[r²SCAN+U] FeIrO5 (space group P-1): ρλ figure of merit along the worst transport axis = 46.5 ×10⁻¹⁶ Ω m², spin polarization of the current = -9 %
[r2SCAN] monoclinic Zr3MnGa3 (space group C2/m): ρλ figure of merit along the worst transport axis = 41.0 ×10⁻¹⁶ Ω m²
[r2SCAN] orthorhombic Rh2Be7 (space group Cmcm): ρλ figure of merit along the worst transport axis = 19.0 ×10⁻¹⁶ Ω m²
[r2SCAN] SrIrPtGa2 (space group P4/nmm): ρλ figure of merit along the worst transport axis = 35.9 ×10⁻¹⁶ Ω m²